The (110) surface plane of Cd$_2$SSe (No. 141) (d$_{slab}$ = 7.8 Å) was studied in HISS (remark: doubtful: this k-mesh is coarse for a metal), where its E$_{vac}$ − E$_{VBM}$ equals 5.8 eV.
Within DFT-PBEsol, a neutral Se vacancy defect (next to 2 Pd and 1 Sn) in a sheet of PdSnSe$_4$ (supercell of 36 atoms) is found to have an E$_{vac}$ − E$_{VBM}$ of 5.5 eV.
Within DFT-PBEsol, a sheet of In$_4$Te$_3$S (remark: doubtful) is found to have an E$_{vac}$ − E$_{VBM}$ of 5.5 eV.
The (001) surface plane of KLiCu$_2$Cl$_4$ (No. 23) (d$_{slab}$ = 12.0 Å) was studied in DFT-HSE06, where its E$_{vac}$ − E$_{VBM}$ equals 6.3 eV.
Within DFT-PBEsol, the (010) surface plane of CuAlSeTe (No. 9) (d$_{slab}$ = 8.2 Å) is found to have an E$_{vac}$ − E$_{VBM}$ of 5.2 eV.
Within DFT-r2SCAN, the (11$\bar{2}$0) surface plane of CsRhSe$_2$ (No. 160) (d$_{slab}$ = 7.8 Å) is found to have an E$_{vac}$ − E$_{VBM}$ of 3.2 eV.
A sheet of TlOCl was studied in DFT-r2SCAN, where its E$_{vac}$ − E$_{VBM}$ equals 7.8 eV.
The (010) surface of In2GaP2Sb (Cm) (8.4 Å film) was studied in DFT-r2SCAN, where its E$_{vac}$ − E$_{VBM}$ equals 5.1 eV.
Within DFT-PBEsol, a sheet of VSnPtS6 (Cm) (1 layer) (remark: doubtful) is found to have an E$_{vac}$ − E$_{VBM}$ of 6.0 eV.
Within DFT-PBEsol, a (100) film of YAl3O6 (about 10 Å thick (on the ordered crystal's own axes), with Sc for the outermost Al) is found to have an E$_{vac}$ − E$_{VBM}$ of 2.6 eV.
Within HISS, the (11$\bar{2}$0) surface plane of NaGeBiTe$_3$ (No. 156) (d$_{slab}$ = 10.8 Å) is found to have an E$_{vac}$ − E$_{VBM}$ of 5.2 eV.
Within optB88-vdW, a sheet of Sn$_2$PtS$_6$ (No. 12) (1L) is found to have an E$_{vac}$ − E$_{VBM}$ of 6.4 eV.
Within DFT-r2SCAN, the (11$\bar{2}$0) surface plane of KScO$_2$ (No. 194) (d$_{slab}$ = 6.4 Å) is found to have an E$_{vac}$ − E$_{VBM}$ of 3.8 eV.
Within DFT-PBEsol, the (010) surface plane of Cd$_3$S$_2$Te (No. 43) (d$_{slab}$ = 19.2 Å) is found to have an E$_{vac}$ − E$_{VBM}$ of 5.7 eV.
Within DFT-PBEsol, the Li1 Na1 Se2 Zn1 (110) surface (C2/m) (7.6 Å thick film) is found to have an E$_{vac}$ − E$_{VBM}$ of 5.3 eV.
The (100) surface plane of ScIn$_4$N$_5$ (No. 87) (d$_{slab}$ = 14.6 Å) was studied in DFT-HSE06, where its E$_{vac}$ − E$_{VBM}$ equals 4.7 eV.
The (001) surface plane of KGeTe$_3$ (No. 2) (d$_{slab}$ = 6.5 Å) was studied in DFT-r2SCAN, where its E$_{vac}$ − E$_{VBM}$ equals 3.9 eV.
Within N12, a sheet of PbSnSe2 (R3m) (1 layer) (remark: doubtful) is found to have an E$_{vac}$ − E$_{VBM}$ of 5.5 eV.
The (010) surface plane of Cs$_2$CdAsH (No. 11) (d$_{slab}$ = 6.7 Å) was studied in DFT-r2SCAN, where its E$_{vac}$ − E$_{VBM}$ equals 2.3 eV.
Within DFT-HSE06, the (001) surface plane of MnSbSe$_2$Br (No. 62) (d$_{slab}$ = 12.7 Å) (remark: not the ground state) is found to have an E$_{vac}$ − E$_{VBM}$ of 5.5 eV.
The (11$\bar{2}$0) surface plane of ZnSiO$_3$ (No. 160) (d$_{slab}$ = 9.4 Å) was studied in DFT-PBEsol, where its E$_{vac}$ − E$_{VBM}$ equals 6.7 eV.
A sheet of Bi2Sb2Se3Te3 (P2/m) (2 layers) was studied in r²SCAN+D3(BJ), where its E$_{vac}$ − E$_{VBM}$ equals 5.3 eV.
Within r²SCAN+D3(BJ), a sheet of beta-As$_2$Te$_3$ (number of layers: 2) is found to have an E$_{vac}$ − E$_{VBM}$ of 4.9 eV.
The (010) surface plane of GaAl$_2$AsSb$_2$ (No. 8) (d$_{slab}$ = 4.2 Å) was studied in WC, where its E$_{vac}$ − E$_{VBM}$ equals 5.2 eV.
Within r²SCAN+D3(BJ), a sheet of Sn4TeS7 (P3m1) (2 layers) (remark: doubtful) is found to have an E$_{vac}$ − E$_{VBM}$ of 6.5 eV.
Within DFT-HSE06, Se at the O position (site 2 of 2) in a sheet of Co$_2$TeO$_3$Cl$_2$ (1/12 substitution) (remark: doubtful) is found to have an E$_{vac}$ − E$_{VBM}$ of 7.8 eV.
The (010) surface plane of InGaBP$_3$ (No. 8) (d$_{slab}$ = 9.1 Å) was studied in DFT-r2SCAN, where its E$_{vac}$ − E$_{VBM}$ equals 5.5 eV.
A sheet of PbAt$_2$ (No. 166) (number of layers: 3) was studied in DFT (LDA), where its E$_{vac}$ − E$_{VBM}$ equals 5.9 eV.
A sheet of NpI$_3$ (No. 63) (1L) was studied in r²SCAN+D3(BJ), where its E$_{vac}$ − E$_{VBM}$ equals 5.5 eV.
Within HSE06+D3, a sheet of Sn$_2$TeS$_6$ (No. 162) (1L) is found to have an E$_{vac}$ − E$_{VBM}$ of 6.5 eV.
Within DFT-HSE06, the (11$\bar{2}$0) surface plane of SnSi$_3$CGe$_3$ (No. 160) (d$_{slab}$ = 7.6 Å) (remark: doubtful: this k-mesh is coarse for a metal) is found to have an E$_{vac}$ − E$_{VBM}$ of 5.0 eV.
The (010) surface plane of In$_2$Ga$_2$P$_3$As (No. 8) (d$_{slab}$ = 10.1 Å) was studied in DFT-HSE06, where its E$_{vac}$ − E$_{VBM}$ equals 5.6 eV.